Computed values

Q: What does r2SCAN+D4 give for rhombohedral intermetallic CsNa₂Bi [R3̄m]?
A: The theoretical maximum gap around the Fermi energy is 0.373 eV and the theoretical energy of the lowest unoccupied state relative to the highest occupied state is 0.373 eV.

Task: estimate the TM result for Cs2CuMnI2Cl4 [Fmmm] (remark: doubtful: it includes the strain energy of another functional's geometry).
Answer: Cs₂CuMnCl₆–Cs₂CuMnI₆ mixing energy (I4/mmm endmembers as reference) 37.85 meV/atom

Task: estimate the LDA+U result for a 2D sheet of monoclinic lithium chromium bromide (LiCrBr₄) [P2/m] (1 monolayer).
Answer: ionization potential 6.65 eV

Task: estimate the PET-OMat-S (machine-learned potential) result for Cl_P (site 1 of 5) in monoclinic beryllium diphosphide [C2/c] (1 out of 48).
Answer: substitution energy E_sub 1.28 eV

Q: What does HSE give for orthorhombic Fr₂TeS₂ (110) [Cmc2₁] (film thickness 19.2 Å)?
A: The ionization potential is 4.01 eV.

Task: estimate the HSE result for Ge_Si in tetragonal cobalt palladium silicide (CoPdSi) [P4/nmm] (1 out of 8).
Answer: DOS near EF (about ±0.4 eV) 0.408 states/eV per atom

Q: What does SevenNet-l3i5 (machine-learned potential) give for Hg_In (4-fold site) in orthorhombic intermetallic MgLa₂Zn₄In₃ [C222] (1 out of 9)?
A: The substitution energy E_sub is 0.22 eV.

Q: What does BEEF-vdW give for Ba4Ru4As3P [I4mm] (remark: doubtful: it includes the strain energy of another functional's geometry)?
A: The E_f is -0.69 eV atom⁻¹.